First-principles data

amorphous InGaZnO4 of low density (4.75 g/cm³), O atom (bonded to 1 In, 1 Ga and 1 Zn; 2.46 Å from the defect) at an O vacancy holding two H (charge +2; as one H on metal and a hydroxyl; the missing O was bonded to 2 In, 1 Ga and 1 Zn; nearest metals Ga at 1.9 Å, In at 2.2 Å, In at 2.6 Å, Zn at 2.6 Å and Zn at 3.5 Å) by r2SCAN (remark: such values missed their lab check; a learned potential made the glass) → ¹⁷O C_Q 5.68 MHz, electric-field-gradient (EFG) asymmetry η 0.22